Calculated properties

Compound	Space group	Case	Functional	Remark	Result
an O vacancy in amorphous In-Ga-Zn oxide (In:Ga:Zn = 1:1:2)	-	162-atom sample no. 2, Fermi level at the conduction band minimum, against ½O2	HSE06	a learned potential made the glass; not checked against measurements	formation energy at the most stable site in charge state +2 2.20 eV; formation energy at the most stable site in charge state 0 2.58 eV
free pair of neutral rubidium and tin atoms	-	lowest-energy state found, with respect to the isolated atoms	scalar-relativistic MP2	not checked against measurements	interaction energy at a separation of 1.5 Å 35.04 eV; interaction energy at a separation of 1.6 Å 24.69 eV; interaction energy at a separation of 1.8 Å 12.41 eV; interaction energy at a separation of 2 Å 6.315 eV; interaction energy at a separation of 2.2 Å 3.196 eV; interaction energy at a separation of 2.4 Å 1.172 eV
Ga vacancy (V_Ga) near the interface of an a-HfO2 film on a-InGa3Zn2O8	-	depth in a-InGa3Zn2O8 = 3.0 Å, relative to interface 1	r²SCAN	one site in one model; the glass itself may hold the carrier; includes a wider rearrangement of the stack; the same calculation in HSE06 missed its lab check	0/-3 CTL referenced to the VBM of amorphous InGa3Zn2O8 1.28 eV
clean Cu(111)	-	Si atom (bonded to 3 H and C, and to 2 Cu of the surface) of intact adsorbed SiH3Me, areal coverage of 1.14 per square nanometer	PBEsol ΔSCF on r²SCAN+rVV10 geometries	its lab check passed, but had no case like this	Si 2p3/2 core-level binding energy (CLBE, Fermi-level reference, aligned to one measured peak) 100.19 eV
zinc-blende GaAs	F-43m	C on As's site, charge -1, no free-carrier scattering, 1e20 defects/cm³	HSE06 (partly with r²SCAN force constants) + T-matrix and Boltzmann transport	the same calculation in r2SCAN missed its lab check on dopants that give free carriers; the defect's scattering is probably a little low	κ_lat at 300 K with boundary scattering (L = 20 nm) 5.71 W m-1 K-1; κ_lat at 300 K with boundary scattering (L = 100 nm) 11.9 W m-1 K-1; κ_lat at 300 K with boundary scattering (L = 1000 nm) 22.5 W m-1 K-1
5-layer stack of WS2 in AbA CaC AbA BaB AbA stacking	-	stacking written from the bottom layer up, anion sites capitalized	HSE06-D3(BJ) on r²SCAN+rVV10 geometries	not checked against measurements	out-of-plane potential difference (top minus bottom, in vacuum) -1.2 mV; out-of-plane dipole moment per unit area P_2D (positive upward) -0.011 pC/m
amorphous InGaZnO4 with a low mass density of 5.53 g cm⁻³	-	O atom (bonded to 2 In and 1 Zn at 1.94 to 2.07 Å), quenched structure 2, no defects	r²SCAN	such values missed their lab check; a learned potential made the glass	C_Q(¹⁷O) 5.39 MHz; quadrupole asymmetry parameter η 0.35
Mo(CH3C(CH2)(CH3)N)((CH3)3CN)(N(CH3)2)2 adsorbed on Mo(321)	-	-	rev-vdW-DF2	some starts fell apart, so it may be short-lived	Bader charge on the adsorbate (net) -2.00 e; work function change upon adsorption at one adsorbate per 1.67 nm² -1.06 eV; wavenumber of the stiffest harmonic adsorbate mode 3106 cm-1